Calculated properties

WCl5⁺ + SH + 2e⁻ channel in electron ionization of gas-phase WCl5(SH) by PBE0-D3(BJ)//ωB97X-D3(BJ) (remark: not checked against measurements) -> minimum energy thermochemically required for the reaction at 0 K 9.99 eV
dissociative (e,2e) reaction of gas-phase NH leading to H⁺ and atomic N by r2SCAN-D4//ωB97X-D3(BJ) (remark: not checked against measurements) -> minimum energy thermochemically required for the reaction at 0 K 17.03 eV
gas-phase OH⁺ formation via e⁻ + H3PO4 → PO(OH)2 + OH⁺ + 2e⁻, parent molecule: phosphoric acid by r2SCAN-D4//ωB97X-D3(BJ) (remark: not checked against measurements) -> minimum energy thermochemically required for the reaction at 0 K 17.88 eV
the gas-phase dissociative ionization e⁻ + SiF2ClI → SiF2I⁺ + Cl + 2 e⁻ by PBE0-D3(BJ)//ωB97X-D3(BJ) (remark: not checked against measurements) -> minimum energy thermochemically required for the reaction at 0 K 12.89 eV
gas-phase ion-pair dissociation e⁻ + POBr2 → PBr2⁺ + O⁻ + e⁻ by B2GP-PLYP-D3(BJ)//ωB97X-D3(BJ) (remark: not checked against measurements) -> minimum energy thermochemically required for the reaction at 0 K 11.82 eV
gas-phase OH⁺ formation via e⁻ + SnF2(OH) → SnF2 + OH⁺ + 2e⁻ by B2GP-PLYP-D3(BJ)//ωB97X-D3(BJ) (remark: not checked against measurements) -> minimum energy thermochemically required for the reaction at 0 K 14.44 eV
production of OH⁻ plus PtO by dissociative attachment of a free electron to vapor-phase PtO(OH) by CCSD(T)//ωB97X-D3(BJ) (remark: not checked against measurements; some of this molecule's thresholds have a large triples correction; spin-contaminated) -> minimum energy thermochemically required for the reaction at 0 K 1.69 eV
gas-phase ion-pair formation e⁻ + AlCl2(OiPr) → AlCl(OiPr)⁺ (rearranged) + Cl⁻ + e⁻ by B2GP-PLYP-D3(BJ)//ωB97X-D3(BJ) (remark: not checked against measurements) -> minimum energy thermochemically required for the reaction at 0 K 8.56 eV
gas-phase dissociative electron attachment e⁻ + S(OH)(OiPr) → S(OH)⁻ + OiPr by r2SCAN-D4//ωB97X-D3(BJ) (remark: not checked against measurements) -> minimum energy thermochemically required for the reaction at 0 K 1.16 eV
gas-phase dissociative electron attachment e⁻ + TeH(OMe) → Te(OMe)⁻ + H by PBE0-D3(BJ)//ωB97X-D3(BJ) (remark: not checked against measurements) -> minimum energy thermochemically required for the reaction at 0 K 0.71 eV
the gas-phase dissociative electron attachment e⁻ + ZrOI2 → ZrI2⁻ + O by r2SCAN-D4//ωB97X-D3(BJ) (remark: not checked against measurements; a ground state's spin is unsure) -> minimum energy thermochemically required for the reaction at 0 K 6.10 eV
Cl-atom loss on electron ionization of gaseous SiCl2(CO) (products: SiCl(CO)⁺ + Cl + 2 e⁻) by PBE0-D3(BJ)//ωB97X-D3(BJ) (remark: not checked against measurements) -> minimum energy thermochemically required for the reaction at 0 K 11.35 eV